transition-state theory with Eckart tunneling on PW6B95-D3(BJ)//ωB97X-D3(BJ) run on gas-phase reaction Hf(N(CH3)2)3Cp + Si(NH2)4 → Hf(N(CH3)2)3(NH2) + Si(NH2)3(cyclo[CHCHCHCHCH]), second reactant: a molecular model of an amino group; surface modeled: silicon nitride (remark: not checked against measurements; another of the model's groups binds in the highest saddle, which may lie too low) finished: log10 rate constant (cm3 molecule-1 s-1, 100 °C, high-P limit) = -28.4, log10 rate constant (cm3 molecule-1 s-1, 200 °C, high-P limit) = -26.1, log10 rate constant (cm3 molecule-1 s-1, 300 °C, high-P limit) = -24.6, log10 rate constant (cm3 molecule-1 s-1, 400 °C, high-P limit) = -23.5
TASK run on O vacancy near the interface of HfO2/SiO2 on Si(001) (model 2), in amorphous HfO2, 2.0 Å away from interface 3, which is the second interface between SiO2 and HfO2, with 3 bonds to Hf (remark: one site in one model; one charge is only metastable; the defect moves or rebonds away from this site; a nearby site is lower; a lower state of another sort isn't counted; a lower structure may be missing; the same calculation in HSE06 missed its lab check) finished: +2/+1 trap level above the silicon valence band edge = 2.92 eV
HSE06 on r2SCAN geometries run on Ga-Zn-O in the amorphous phase (Ga:Zn at. ratio 1:1), O atom (bonded to 2 Ga and 1 Zn at 1.83 to 1.99 Å), pristine structure from quench run 4 (remark: such values missed their lab check; a learned potential made the glass; the sign means little, as η is near 1) finished: ¹⁷O NMR quadrupolar coupling parameter C_Q = -5.00 MHz
HSE06-D3(BJ)//r2SCAN+rVV10 run on H-covered InP(001)-2×2, neutral Cd atom on In's site, every dimer bearing a single H, lateral cell area of 1.39 nm² (remark: r2SCAN+rVV10 missed its lab check; its electronic state is in doubt) finished: segregation energy from the tenth atomic layer to the second atomic layer (negative if favourable) = -0.40 eV, segregation energy from the tenth atomic layer to the fourth atomic layer (negative if favourable) = -0.33 eV, segregation energy from the tenth atomic layer to the sixth atomic layer (negative if favourable) = -0.04 eV, segregation energy from the tenth atomic layer to the eighth atomic layer (negative if favourable) = -0.04 eV
rev-vdW-DF2 run on OH-terminated α-cristobalite SiO2(101) with 4.9 single Si-OH groups per nm², band of the O-H stretch of weakly hydrogen-bonded OH bonded to Si (the lower in wavenumber of 2 such; 2 modes per cell) at the reacting site before the step O-H* + HfCl4 → O-HfCl3* + HCl, simulation cell of 1.6 nm² (remark: not checked against measurements) finished: infrared intensity per cell for polarization perpendicular to the surface = 34 km/mol
r2SCAN run on β-gallium(III) oxide (#12), potassium substituting for gallium, octahedrally coordinated Ga site, q = -2 finished: K–O distance (5th to 6th nearest O atoms) = 2.49 Å, radial spring constant between potassium and the 5th to 6th closest oxygen atoms = 2.9 eV/Å²
r2SCAN+rVV10 on rescaled r2SCAN geometries run on NiSi (Pnma), I trapped at a vacancy of Si (remark: not checked against measurements; the lowest interstitial has a host atom off its site, which may take a high barrier to reach; the small cell strains the interstitial, raising its energy) finished: common logarithm of the vacancy content per matrix atom that puts half of the I in I–vacancy complexes at 100 °C = -61.3, common logarithm of the vacancy content per matrix atom that puts half of the I in I–vacancy complexes at 400 °C = -33.9, common logarithm of the vacancy content per matrix atom that puts half of the I in I–vacancy complexes at 800 °C = -21.2
harmonic transition-state theory on rev-vdW-DF2 run on reaction Zr(cyclo[CCHCHCHCH])(CH3)2(Cp)* → Zr(CH3)2(Cp)* + cyclo[CCHCHCHCH]* on Si-terminated ZrSi2(021) (axes c < a < b) (remark: this method missed its lab check on barriers; the path may rise further; only an estimate, as no saddle converged) finished: base-10 logarithm of the forward reaction rate constant in s⁻¹ at 200 °C = -0.9, base-10 logarithm of the forward reaction rate constant in s⁻¹ at 300 °C = 1.7, base-10 logarithm of the forward reaction rate constant in s⁻¹ at 400 °C = 3.5, log10 of the reverse rate constant in s⁻¹ at 300 °C, per site at unit coverages = -0.7
RPBE//rev-vdW-DF2 run on HCOOH* → COOH* + H* on Rh(211) already carrying 5.6 × 10¹⁴ Cl adatoms/cm², A = 1.07 nm² (remark: the layer rearranges into a higher form than its reference, and a lower one may exist; the barrier may be too high, as the path starts above the reactants' lowest state) finished: transition-state energy relative to the separately adsorbed products = 0.57 eV
PBEsol on r2SCAN geometries run on iridium monosilicide (IrSi) (#62), zinc diffusion via vacancies, Si-substitutional, in a pair with V_Si, axes chosen so that c > a > b (remark: not checked against measurements) finished: vacancy–solute binding energy, positive for attraction = 0.13 eV
r2SCAN with HSE06 band edges run on MgZn3Se4 (#215), interstitial fluorine atom, atomically ordered alloy (remark: a lower state may be missing; the host's gap may be too narrow) finished: (+/-) transition level above the valence band = 0.52 eV, (+/-) transition level below the conduction band = 2.12 eV
rev-vdW-DF2 run on bare ruthenium (0001) substrate, band of the bend of CH bonded to two C and Ru (mixed with the C-C stretch of CH bonded to two C and Ru; the highest in wavenumber of 6 such; 2 modes per cell) at the reacting site after the step RuCp2 → C10H9Ru* + H* (RuCp2 dissociates at a C-H bond of a ring), simulation cell of 1.0 nm² (remark: such values missed their lab check in r2SCAN+rVV10; the product may have lower forms) finished: intensity-weighted harmonic frequency ΣI_iω_i/ΣI_i = 1397 1/cm